tetragonal CaNi4Sn2 [I4/mcm, no. 140], (101)-oriented surface, 8.1 Å thick | HSEsol | work function Φ: 4.00 eV